An In atom (bonded to 4 O and 1 H; to 5 O without the defect; 1.92 Å from the defect) at an O vacancy holding one H (charge +1; as H on metal; the missing O was bonded to 2 In and 1 Ga; nearest metals In at 2.0 Å, In at 2.2 Å, Ga at 2.9 Å, Ga at 3.1 Å and Zn at 3.2 Å) in low-density amorphous structure of InGaZnO₄ at 5.53 grams per cubic centimetre was studied in DFT (r2SCAN) (remark: such values missed their lab check, which had only other elements; a learned potential made the glass), where its ¹¹⁵In C_Q equals 237 MHz and its quadrupolar asymmetry parameter ηQ equals 0.56. Within ωB97M-V/SMD//B3LYP-D4, Ga–O bond cleavage in Ga(OH)F(H₂O)-OGa(OH)₂(H₂O) (a cluster model of Ga₂O₃) by F⁻ in aqueous solution (3 extra explicit H2O, [etchant] = 1 M, incoming ligand coordinates to the metal first) (remark: this method missed its lab check; the change with temperature is unreliable; the metal has fewer neighbors than in many solids, so may react far more easily than its film; the metal may hold too few waters; ωB97M-V's barriers on metals are below measured ones; forms with a further bridge, which can be much lower, were left out) is found to have an activation free energy at 80 °C (largest rise from the reactants or any earlier minimum) of 27.9 kJ/mol and a base-10 logarithm of the per-bond Eyring rate in s⁻¹ at 80 °C and an etchant concentration of 1 mol L⁻¹ of 8.7. Within ωB97M-V//ωB97X-D3(BJ), the gas-phase dissociation Si(iBu)Cl2 → Si(iBu)Cl + Cl (remark: not checked against measurements) is found to have a 0 K bond dissociation energy of 3.29 eV. an isolated neutral Ca–Ba atom pair (lowest electronic state found, relative to the separated-atom limit) was studied in scalar-relativistic CCSD(T) (remark: not checked against measurements), where its E_int at R = 0.4 Å equals 3464.5 eV, its E_int at R = 0.45 Å equals 2532.3 eV, its E_int at R = 0.5 Å equals 1884.8 eV, its E_int at R = 0.7 Å equals 639.7 eV, its E_int at R = 0.8 Å equals 414.0 eV and its E_int at R = 0.9 Å equals 281.2 eV. an isolated neutral Li–Pt atom pair (lowest electronic state found, relative to the separated-atom limit) was studied in scalar-relativistic MP2 (remark: not checked against measurements; lacks spin-orbit coupling, which matters here), where its E_int at R = 1.3 Å equals 4.910 eV, its E_int at R = 1.4 Å equals 2.310 eV, its E_int at R = 1.5 Å equals 0.732 eV, its E_int at R = 1.6 Å equals -0.371 eV and its E_int at R = 1.8 Å equals -2.156 eV. Within HSE06 (partly with r²SCAN force constants) + T-matrix and Boltzmann transport, a Ru substitutional in silicon (defect conc. 1E20/cm³, charge 0) (remark: the same calculation in r2SCAN missed its lab check; from a small supercell, whose images affect the defect strongly) is found to have a mean phonon scattering rate at 1 THz due solely to defect-induced IFC changes of 0.020 ns⁻¹, a mean phonon scattering rate at 1.5 THz due solely to defect-induced IFC changes of 0.10 ns⁻¹, a mean phonon scattering rate at 2 THz due solely to defect-induced IFC changes of 0.37 ns⁻¹, a mean phonon scattering rate at 3 THz due solely to defect-induced IFC changes of 4.4 ns⁻¹, a mean phonon scattering rate at 4 THz due solely to defect-induced IFC changes of 88 ns⁻¹ and a mean phonon scattering rate at 6 THz due solely to defect-induced IFC changes of 68 ns⁻¹. Within RPBE-D3//r²SCAN+rVV10, Ti(OMe)4 adsorbed on hydroxylated monoclinic HfO2(-111), with 2.3 terminal OH and 2.3 bridging OH per nm² (adsorbed as the whole molecule, 0.76 per square nanometre) (remark: not checked against measurements; counts from the monomer, though the vapour can be largely dimers; a bond of the surface opens) is found to have an electronic adsorption energy ΔE_ads, exothermic negative of -2.78 eV. [In(CH₂N₅)(CH₃N₅)(OH)(H₂O)₃]⁺(aq) (octahedral, singlet, ligand bound by 2 ring N, protonated at ring N; ligand, in any protonation state: 5-aminotetrazolate) was studied in ωB97M-V/SMD//B3LYP-D4 with no outer waters, where its IAO partial charge of In equals 1.54 e, its net charge on the CH₂N₅ ligand from IAO population analysis equals -0.59 e, its net charge on the CH₃N₅ ligand from IAO population analysis equals 0.23 e, its mean IAO partial charge on the H₂O ligands equals 0.13 e, its hydroxo ligand charge q(OH) from IAO population analysis equals -0.58 e and its partial charge on the most positive H atom from intrinsic atomic orbital analysis equals 0.436 e. Ir on Si's site in 4H-SiC in P63mc (on the hexagonal site of Si, net spin 0 μB at charge +1 and 1 μB at charge 0) was studied in DD-r²SCAN, where its generalised configuration coordinate offset ΔQ between the +1 and 0 charge states equals 0.61 amu^½ Å and its peak atomic displacement for the +1/0 charge-state pair equals 0.08 Å. Within r²SCAN-D4//rev-vdW-DF2, gaseous Y2(C4H14NSi2)6 in the saturated vapor over solid Y2(C4H14NSi2)6 (C4H14NSi2 has SMILES C[SiH](C)[N-][SiH](C)C) (molecular solid crystallizing in P1̄, primitive cell containing 2 formula units) (remark: the same calculation in rev-vdW-DF2 missed its lab check on differences between like compounds; melting and decomposition are ignored; this method overstates metal-organics' vapor pressures, on average over tenfold) is found to have a mole fraction in the saturated vapor at a total pressure of 1 Torr of 2.6e-06. an isolated neutral P–Cd atom pair (lowest electronic state found, relative to the separated-atom limit) was studied in scalar-relativistic ωB97M-V (remark: not checked against measurements), where its E_int at R = 2 Å equals 1.164 eV, its E_int at R = 2.2 Å equals 0.312 eV, its E_int at R = 2.4 Å equals -0.160 eV and its E_int at R = 2.6 Å equals -0.279 eV. Within transition-state theory on r²SCAN+rVV10, isopropanol adsorbed on amorphous SiO2 with 4.1 OH per nm² (1.45 nm² cell) (remark: not checked against measurements; one patch of a glass that a learned potential made; the slab has a lower form) is found to have an Arrhenius activation energy of molecular desorption at 250 °C of 0.99 eV, a log10 of the prefactor of molecular desorption in s⁻¹ at 250 °C of 17.3, a log10 of the rate coefficient for molecular desorption in s⁻¹ at 150 °C of 5.5, a log10 of the rate coefficient for molecular desorption in s⁻¹ at 250 °C of 7.8, a log10 of the rate coefficient for molecular desorption in s⁻¹ at 350 °C of 9.3 and a log10 of the rate coefficient for molecular desorption in s⁻¹ at 450 °C of 10.4.